DFT results

Crystal, Case, Functional, Remark, Result
isolated system of one neutral zinc atom and one neutral lanthanum atom, "lowest electronic state found, head-on collision, vs. center-of-mass energy", scalar-relativistic Hartree-Fock, not checked against measurements, closest-approach distance at 1000 eV 0.652 Å; closest-approach distance at 3000 eV 0.4637 Å
isolated system of one neutral sulfur atom and one neutral nickel atom, "lowest electronic state found, head-on collision, vs. center-of-mass energy", scalar-relativistic Hartree-Fock, not checked against measurements, closest-approach distance at 1 eV 1.793 Å; closest-approach distance at 3 eV 1.644 Å; closest-approach distance at 10 eV 1.412 Å; closest-approach distance at 30 eV 1.155 Å; closest-approach distance at 100 eV 0.886 Å; closest-approach distance at 300 eV 0.687 Å
isolated system of one neutral niobium atom and one neutral hafnium atom, "lowest electronic state found, head-on collision, vs. center-of-mass energy", scalar-relativistic ωB97M-V, not checked against measurements, closest-approach distance at 300 eV 0.932 Å; closest-approach distance at 1000 eV 0.699 Å; closest-approach distance at 3000 eV 0.517 Å
isolated system of one neutral hydrogen atom and one neutral cesium atom, "lowest electronic state found, head-on collision, vs. center-of-mass energy", scalar-relativistic LDA, not checked against measurements, closest-approach distance at 1 eV 1.542 Å; closest-approach distance at 3 eV 1.390 Å; closest-approach distance at 10 eV 1.126 Å; closest-approach distance at 30 eV 0.850 Å; closest-approach distance at 100 eV 0.578 Å; closest-approach distance at 300 eV 0.3724 Å
isolated system of one neutral iridium atom and one neutral thallium atom, "lowest electronic state found, head-on collision, vs. center-of-mass energy", scalar-relativistic Hartree-Fock, "not checked against measurements; lacks spin-orbit coupling, which matters here", closest-approach distance at 1 eV 2.243 Å; closest-approach distance at 3 eV 2.112 Å; closest-approach distance at 10 eV 1.860 Å; closest-approach distance at 30 eV 1.603 Å; closest-approach distance at 100 eV 1.305 Å
isolated system of one neutral nitrogen atom and one neutral neon atom, "lowest electronic state found, head-on collision, vs. center-of-mass energy", scalar-relativistic Hartree-Fock, not checked against measurements, closest-approach distance at 1000 eV 0.2643 Å; closest-approach distance at 3000 eV 0.1447 Å
isolated system of one neutral molybdenum atom and one neutral platinum atom, "lowest electronic state found, head-on collision, vs. center-of-mass energy", scalar-relativistic MP2, "not checked against measurements; lacks spin-orbit coupling, which matters here; far from CCSD(T), as second order isn't enough", closest-approach distance at 1 eV 1.741 Å; closest-approach distance at 3 eV 1.689 Å; closest-approach distance at 10 eV 1.575 Å
isolated system of one neutral germanium atom and one neutral ruthenium atom, "lowest electronic state found, head-on collision, vs. center-of-mass energy", scalar-relativistic Hartree-Fock, not checked against measurements, closest-approach distance at 1000 eV 0.620 Å; closest-approach distance at 3000 eV 0.4486 Å
an isolated pair of neutral Al and Os atoms, "lowest electronic state found, head-on collision, by centre-of-mass energy", scalar-relativistic ωB97M-V, not checked against measurements, closest-approach distance at 300 eV 0.789 Å; closest-approach distance at 1000 eV 0.557 Å; closest-approach distance at 3000 eV 0.3882 Å
an isolated pair of neutral Sc and Tl atoms, "lowest electronic state found, head-on collision, by centre-of-mass energy", scalar-relativistic LDA, not checked against measurements, closest-approach distance at 300 eV 0.882 Å; closest-approach distance at 1000 eV 0.644 Å; closest-approach distance at 3000 eV 0.4563 Å
an isolated pair of neutral Ar and Kr atoms, "lowest electronic state found, head-on collision, by centre-of-mass energy", scalar-relativistic ωB97M-V, the same calculation in r2SCAN missed its lab check on noble gases' repulsion below 80 eV, closest-approach distance at 1000 eV 0.537 Å; closest-approach distance at 3000 eV 0.3622 Å
an isolated pair of neutral K and Ga atoms, "lowest electronic state found, head-on collision, by centre-of-mass energy", scalar-relativistic r²SCAN, not checked against measurements, closest-approach distance at 1000 eV 0.518 Å; closest-approach distance at 3000 eV 0.3469 Å
an isolated pair of neutral Tc and Hg atoms, "lowest electronic state found, head-on collision, by centre-of-mass energy", scalar-relativistic Hartree-Fock, not checked against measurements, closest-approach distance at 3000 eV 0.542 Å
isolated system of one neutral boron atom and one neutral fluorine atom, "lowest electronic state found, head-on collision, vs. center-of-mass energy", scalar-relativistic PBE0, not checked against measurements, closest-approach distance at 1 eV 0.896 Å; closest-approach distance at 3 eV 0.872 Å; closest-approach distance at 10 eV 0.808 Å; closest-approach distance at 30 eV 0.705 Å; closest-approach distance at 100 eV 0.548 Å; closest-approach distance at 300 eV 0.3755 Å
an isolated pair of neutral H and Ne atoms, "lowest electronic state found, head-on collision, by centre-of-mass energy", scalar-relativistic LDA, not checked against measurements, closest-approach distance at 1000 eV 0.0887 Å
isolated system of one neutral hydrogen atom and one neutral lutetium atom, "lowest electronic state found, head-on collision, vs. center-of-mass energy", scalar-relativistic Hartree-Fock, not checked against measurements, closest-approach distance at 1 eV 1.314 Å; closest-approach distance at 3 eV 1.211 Å; closest-approach distance at 10 eV 1.004 Å; closest-approach distance at 30 eV 0.769 Å; closest-approach distance at 100 eV 0.538 Å; closest-approach distance at 300 eV 0.3631 Å
an isolated pair of neutral W and Tl atoms, "lowest electronic state found, head-on collision, by centre-of-mass energy", scalar-relativistic CCSD(T), "not checked against measurements; lacks spin-orbit coupling, which matters here; less sure, as one determinant describes the pair poorly", closest-approach distance at 1 eV 2.185 Å; closest-approach distance at 3 eV 2.067 Å; closest-approach distance at 10 eV 1.839 Å; closest-approach distance at 30 eV 1.580 Å
isolated system of one neutral titanium atom and one neutral manganese atom, "lowest electronic state found, head-on collision, vs. center-of-mass energy", scalar-relativistic MP2, "not checked against measurements; less sure, as one determinant describes the pair poorly; far from CCSD(T), as second order isn't enough", closest-approach distance at 3 eV 1.235 Å
isolated system of one neutral calcium atom and one neutral lutetium atom, "lowest electronic state found, head-on collision, vs. center-of-mass energy", scalar-relativistic PBE0, not checked against measurements, closest-approach distance at 1 eV 2.392 Å; closest-approach distance at 3 eV 2.074 Å; closest-approach distance at 10 eV 1.700 Å; closest-approach distance at 30 eV 1.390 Å; closest-approach distance at 100 eV 1.079 Å; closest-approach distance at 300 eV 0.834 Å
an isolated pair of neutral Ar and Ca atoms, "lowest electronic state found, head-on collision, by centre-of-mass energy", scalar-relativistic LDA, not checked against measurements, closest-approach distance at 1 eV 2.233 Å; closest-approach distance at 3 eV 1.946 Å; closest-approach distance at 10 eV 1.630 Å; closest-approach distance at 30 eV 1.319 Å; closest-approach distance at 100 eV 0.972 Å; closest-approach distance at 300 eV 0.721 Å
isolated system of one neutral boron atom and one neutral gallium atom, "lowest electronic state found, head-on collision, vs. center-of-mass energy", scalar-relativistic CCSD(T), not checked against measurements, closest-approach distance at 1 eV 1.539 Å; closest-approach distance at 3 eV 1.435 Å; closest-approach distance at 10 eV 1.237 Å; closest-approach distance at 30 eV 0.990 Å; closest-approach distance at 100 eV 0.718 Å; closest-approach distance at 300 eV 0.523 Å
isolated system of one neutral aluminum atom and one neutral krypton atom, "lowest electronic state found, head-on collision, vs. center-of-mass energy", scalar-relativistic CCSD(T), not checked against measurements, closest-approach distance at 1000 eV 0.4966 Å; closest-approach distance at 3000 eV 0.3238 Å
isolated system of one neutral bromine atom and one neutral silver atom, "lowest electronic state found, head-on collision, vs. center-of-mass energy", scalar-relativistic ωB97M-V, not checked against measurements, closest-approach distance at 1000 eV 0.655 Å; closest-approach distance at 3000 eV 0.467 Å
an isolated pair of neutral Cu and Rb atoms, "lowest electronic state found, head-on collision, by centre-of-mass energy", scalar-relativistic CCSD(T), not checked against measurements, closest-approach distance at 1 eV 1.965 Å; closest-approach distance at 3 eV 1.790 Å; closest-approach distance at 10 eV 1.538 Å; closest-approach distance at 30 eV 1.292 Å; closest-approach distance at 100 eV 1.023 Å; closest-approach distance at 300 eV 0.805 Å